Within r2SCAN+rVV10, VRh3 (100) on Sb2S3 (100) is found to have a shortest nearest-neighbor distance across the interface of 2.27 angstrom and an interfacial dipole of -0.414 eV.
Tl(0001) on SiO2(0001) (quartz structure) was studied in r2SCAN+rVV10, where its interfacial separation equals 3.36 angstrom.
Within DFT (r2SCAN), Ru2Si on BAs(001) is found to have an energy per unit interface area of 1.14 J/m².
Within r2SCAN with HSE06 band edges, the Cu–InGaAs2 (110) interface (remark: this method failed a lab check: a barrier's change between two contacts on one III–V crystal; this method failed a lab check: a barrier's change between two nitrides or other such compounds on Si or Ge) is found to have an electron barrier height of 0.0106 eV and a hole barrier height of 0.508 eV.
Within r2SCAN+rVV10 with HSE06 band edges, the PbSe (100)/PbZrO3 (001) heterointerface is found to have an Ev(PbSe) - Ev(PbZrO3) of 1.98 eV and an Ec(PbSe) - Ec(PbZrO3) of -1.24 eV.
Within r2SCAN+rVV10 with HSE06 band edges, the YScO3 (001)/CaCN2 (11-20) heterointerface is found to have an Ev(YScO3) - Ev(CaCN2) of -0.479 eV and an Ec(YScO3) - Ec(CaCN2) of 0.970 eV.
Within r2SCAN+rVV10 with HSE06 band edges, R-3m Bi2Te2S(0001) on Immm RbO(011) is found to have an Ev(Bi2Te2S) - Ev(RbO) of 0.0404 eV and an Ec(Bi2Te2S) - Ec(RbO) of -3.22 eV.
the Xe (100)/InSb (100) heterointerface was studied in r2SCAN+rVV10 with HSE06 band edges, where its Ev(Xe) - Ev(InSb) equals -3.73 eV and its Ec(Xe) - Ec(InSb) equals 3.15 eV.
Within r2SCAN+rVV10 with HSE06 band edges, NbP (101) deposited on K2SnCl6 (111), fit 3 (remark: this method failed a lab check: a barrier's change between two metals on one substrate) is found to have an electron barrier height of 0.433 eV and a hole barrier height of 3.26 eV.
Within r2SCAN+rVV10 with HSE06 band edges, Im-3m Nb(100) on Pmc21 InGaN2(010) [wurtzite (10-10)] (remark: this method failed a lab check: a barrier's change between two metals on one substrate) is found to have an electron barrier height of -0.438 eV and a hole barrier height of 2.03 eV.
a TaC (100) contact to single-layer WSe2 was studied in r2SCAN+rVV10, where its ideal work of separation (unrelaxed) equals 0.574 J/m², its interfacial spacing equals 3.16 angstrom, its contact work function equals 3.63 eV and its change in E_vac after adding the 2D layer equals 0.205 eV.
Within DFT (r2SCAN), a BiPt/HfO2 stack (remark: a learned potential made the glass; this method failed a lab check: effective work function on HfO₂) is found to have an effective work function of 4.33 eV.
LaRh2 (100) on Y3TaO7 (010) was studied in r2SCAN+rVV10 (remark: this method failed a lab check: work of separation), where its ideal work of separation (W_sep) equals 1.91 J/m².
the In0.4375Ga0.5625As0.0625P0.9375/Ga0.9375In0.0625As heterojunction (substrate: GaAs(001)) was studied in HSE06 + spin-orbit coupling, where its Ec(In0.0625Ga0.9375As) - Ec(In0.4375Ga0.5625As0.0625P0.9375) equals -0.242 eV, its Ev(In0.4375Ga0.5625As0.0625P0.9375) - Ev(In0.0625Ga0.9375As) equals -0.448 eV, its computed band gap Eg of In0.4375Ga0.5625As0.0625P0.9375 equals 1.88 eV and its computed band gap Eg of Ga0.9375In0.0625As equals 1.19 eV.
Within r2SCAN+rVV10 with HSE06 band edges, a Cr (110) contact to single-layer SnO (remark: this method failed a lab check: a barrier's change between two contacts, against spectra) is found to have an electron barrier height of 1.65 eV and a hole barrier height of 2.33 eV.
Within r2SCAN+rVV10, ZnSe (110) on K2PtCl6 (110) is found to have an ideal work of separation (W_sep) of 0.123 J/m², a shortest nearest-neighbor distance across the interface of 2.91 angstrom and an interfacial dipole of 0.303 eV.
Within hybrid DFT (HSE06), La3BiO6 in Ia-3 is found to have a computed energy band gap of 3.51 eV.
Li2AlF5 in Cmcm was studied in DFT (r2SCAN), where its computed direct band gap equals 8.59 eV.
ZrNbAl6 in P4/mmm was studied in DFT (r2SCAN), where its magnetization M equals 0.00 μB/atom.
Within r2SCAN+rVV10, Fm-3m Ag(111) on P43212 ZnP2(001) (remark: this method failed a lab check: work of separation) is found to have an ideal work of separation (W_sep) of 1.15 J/m².
Fm-3m Ni(100) on Pnma NiSi(001), fit 2 was studied in r2SCAN+rVV10, where its ideal work of separation (W_sep) equals 4.36 J/m², its shortest nearest-neighbor distance across the interface equals 2.17 angstrom and its work function of Ni minus that of NiSi equals 0.570 eV.
Within r2SCAN+rVV10 with HSE06 band edges, Ti3AlC (100) deposited on MgO (100) (remark: this method failed a lab check: a barrier's change between two metals on one substrate) is found to have an electron barrier height of 2.19 eV and a hole barrier height of 4.51 eV.
the CoSi2–CdS (0001) interface was studied in r2SCAN with HSE06 band edges (remark: this method failed a lab check: a barrier's change between two contacts on one III–V crystal; this method failed a lab check: a barrier's change between two nitrides or other such compounds on Si or Ge), where its electron barrier height equals 0.507 eV and its hole barrier height equals 1.66 eV.
SnF4 (001) on PbS (100) was studied in r2SCAN+rVV10, where its ideal work of separation (W_sep) equals 0.354 J/m², its shortest nearest-neighbor distance across the interface equals 2.68 angstrom and its interfacial dipole equals 2.65 eV.
FeCo (110) on SrRuO3 (100) was studied in r2SCAN+rVV10, where its ideal work of separation (W_sep) equals 2.59 J/m², its shortest nearest-neighbor distance across the interface equals 1.91 angstrom and its work function of FeCo minus that of SrRuO3 equals 0.142 eV.
the GeS (100)/La2Si2O7 (001) heterointerface was studied in r2SCAN+rVV10 with HSE06 band edges, where its Ev(GeS) - Ev(La2Si2O7) equals 2.75 eV and its Ec(GeS) - Ec(La2Si2O7) equals -2.51 eV.
Ni3Sn4 (001) on Co2FeSi (100) was studied in r2SCAN+rVV10, where its ideal work of separation (W_sep) equals 4.04 J/m², its shortest nearest-neighbor distance across the interface equals 2.51 angstrom and its work function of Ni3Sn4 minus that of Co2FeSi equals 0.177 eV.
an InSe/PtS2 heterobilayer was studied in r2SCAN+rVV10, where its interlayer binding energy per unit area equals 12.9 meV/Å^2, its interlayer spacing equals 3.34 angstrom and its interfacial dipole equals -0.0537 eV.
Within r2SCAN+rVV10 with HSE06 band edges, Ta (100) deposited on monoclinic BiVO4 (010) (remark: this method failed a lab check: a barrier's change between two metals on one substrate) is found to have an electron barrier height of 0.591 eV and a hole barrier height of 2.55 eV.
I41md TaP(001) on Cmcm SnSe(010) was studied in r2SCAN+rVV10 with HSE06 band edges (remark: this method failed a lab check: a barrier's change between two metals on one substrate), where its electron barrier height equals -0.363 eV and its hole barrier height equals 0.852 eV.
CaAuGa in Pnma was studied in DFT (r2SCAN), where its shear modulus G equals 29 GPa and its Young modulus equals 77 GPa.
Within r2SCAN+rVV10 with HSE06 band edges, I4/mmm Rb2HgO2(101) on P42/mnm SnO2(100), fit 3 is found to have an Ev(Rb2HgO2) - Ev(SnO2) of 2.49 eV and an Ec(Rb2HgO2) - Ec(SnO2) of 3.03 eV.